Calculated properties

formula & symmetry & case & functional & result & lab value \\
\hline
LiMn3O4 & C2/m & - & PBE+U & length of lattice vector a 6.301 Å; b-axis length 8.428 Å; length of lattice vector c 6.334 Å; interaxial angle β in the conventional cell 93.20 deg & - \\
In2Al2PAs3 & Cm, #8 & - & PBEsol & length of lattice vector a 13.67 Å; b-axis length 4.111 Å; length of lattice vector c 7.134 Å; ρ 4.536 g/cc; average nearest-neighbor distance 2.467 Å; interaxial angle β in the conventional cell 100.1 deg & - \\
Pb2FeNbO6 & P4/mmm, #123 & - & PBE & length of lattice vector a 3.988 Å; length of lattice vector c 8.203 Å; ρ 8.391 g/cc; average nearest-neighbor distance 2.131 Å; distance from lead to the closest atom in its first coordination shell 2.682 Å; distance from Pb to its farthest first-shell neighbor 3.049 Å & PbNb0.5Fe0.5O3 (alloy, rhombohedral perovskite, R3m): density 8.47 g/cm³ (ceramic, 298 K, X-ray density, X-ray diffraction) \\
Hg5Se4Te & I-4m2, #119 & -1% [001] uniaxial strain & r²SCAN & length of lattice vector a 4.469 Å; length of lattice vector c 30.82 Å; ρ 7.805 g/cc; average nearest-neighbor distance 2.702 Å; distance from tellurium to the closest atom in its first coordination shell 2.813 Å; distance from Te to its farthest first-shell neighbor 2.813 Å & - \\